Simulation summary

| compound | space group | system | functional | result | experiment |
|---|---|---|---|---|---|
| AgIn2 | Fm-3m | (100) surface | r2SCAN | work function Φ 4.10 eV | - |
| monoclinic CuPdSe4 | P2/c, monoclinic | - | HSE06 | calculated band gap E_g 0.00 eV | - |
| (101) orthorhombic Cu2GeSeTe2 surface | Imm2, orthorhombic | - | r2SCAN | surface energy per unit area 0.31 J m⁻² | - |
| tetragonal Se2Ta5 | I4/mmm, tetragonal | - | r²SCAN+rVV10 | elongation of the equilibrium morphology 1; degree of flatness of the equilibrium particle shape 6.5; percentage of total facet area from the dominant form in the equilibrium morphology 77 %; mean surface energy of the equilibrium morphology 0.66 J m⁻²; formation energy of a 5 nm nanoparticle -0.297 eV/atom; equilibrium crystal shape (ECS) sphericity Ψ 0.55 | - |
| In10Si2O19 | Pm | - | r2SCAN | E_form -1.88 eV/atom | - |
| monoclinic scandium oxyiodide (ScOI) | C2/m, monoclinic | - | r²SCAN+rVV10 | E_form -2.84 eV/atom | - |
| Sc5Te2 | Cmcm | - | PBEsol | density 5.13 g/cm³; formation energy with respect to competing phases 28 meV/atom; density of states at the Fermi energy 1.06 per eV per atom | - |
| trigonal ordered CdTe0.5S0.5 | P3m1, trigonal | - | r²SCAN+rVV10 | elastic shear modulus 14 GPa; Young modulus 38 GPa | - |
| (061) orthorhombic Al2B2Co3 surface | Cmmm, orthorhombic | - | r2SCAN | hydrogen adsorption energy calculated with the r²SCAN functional -0.476 eV; adsorption energy of CO calculated with the r²SCAN functional -2.08 eV; r2SCAN adsorption energy of H relative to that of CO 1.60 eV | - |
| rhombohedral AlSbTeZn | R3m, rhombohedral | - | r²SCANh | calculated E_g^dir 2.15 eV; calculated fundamental gap including spin–orbit effects 1.92 eV; density 4.91 g/cm³; formation energy with respect to competing phases 11 meV/atom | - |
| (332) tetragonal Mo2Si surface | I4/mcm, tetragonal | - | r2SCAN | surface energy per unit area 2.55 J m⁻² | - |
| AlB2-type niobium diboride | P6/mmm, hexagonal | - | r2SCAN | density 6.87 g/cm³; formation energy with respect to competing phases 2 meV/atom; cohesion energy 7.03 eV/atom; density of states at the Fermi energy 0.33 per eV per atom | density = 7 g/cm³ (ε, hexagonal, theoretical density from lattice), cohesive energy = 480.3 kcal/mol, or 6.943 eV per atom (derived from formation enthalpy at 298 K) |